Calculated properties

1. InSnO2 [R-3m]: DFT (LDA) electronic DOS in a window of about ±0.2 eV centered on the Fermi energy 0.124 states/eV per atom
2. Mo4Ag [I4/m]: hybrid DFT (HSE06) electronic DOS in a window of about ±0.2 eV centered on the Fermi energy 0.754 states/eV per atom
3. rock-salt InSe [Fm-3m], +2.25% biaxial strain in the (001) plane: vdW-DF3-opt2 electronic DOS in a window of about ±0.2 eV centered on the Fermi energy 0.482 states/eV per atom, average Fermi velocity 8.175 10⁵ m/s
4. SrAu2GeSn [Imm2]: PBEsol+D3 electronic DOS in a window of about ±0.2 eV centered on the Fermi energy 0.305 states/eV per atom
5. D1a WNi4, uniaxial [110] strain of -1.2%: DFT (r2SCAN) electronic DOS in a window of about ±0.2 eV centered on the Fermi energy 0.884 states/eV per atom, strain energy E_s 1.272 meV/atom, tension-positive uniaxial stress -2.845 GPa
6. Hf2V3Cu [R-3m]: DFT-PBEsol electronic DOS in a window of about ±0.2 eV centered on the Fermi energy 1.084 states/eV per atom, modulus of rigidity (Hill average) 69.18 GPa, Hill-averaged Young's modulus 181.7 GPa, C11 239.9 GPa, C12 128.2 GPa, C13 107.0 GPa
7. Ni6InSb [P-6m2]: DFT (r2SCAN) electronic DOS in a window of about ±0.2 eV centered on the Fermi energy 0.659 states/eV per atom
8. Pt3TeS2Se3 [Cm]: r2SCAN+rVV10 electronic DOS in a window of about ±0.2 eV centered on the Fermi energy 0.085 states/eV per atom
9. Y4AsP2Te [Cmmm], in the unit cell of Sc4AsP2Te: r2SCAN+SOC electronic DOS in a window of about ±0.2 eV centered on the Fermi energy 0.175 states/eV per atom
10. WRh2Cu [I4/mmm]: PBEsol+SOC electronic DOS in a window of about ±0.2 eV centered on the Fermi energy 0.457 states/eV per atom
11. ZnPt2In [Pmm2]: HSE12 electronic DOS in a window of about ±0.2 eV centered on the Fermi energy 0.209 states/eV per atom, average Fermi velocity 13.64 10⁵ m/s
12. YScAu2Ge2 [P3m1], -0.8% isotropic strain within the (0001) plane: rev-vdW-DF2 (remark: doubtful: the average over energy may be far from the value at the Fermi level itself, and can even change the other way) electronic DOS in a window of about ±0.2 eV centered on the Fermi energy 0.325 states/eV per atom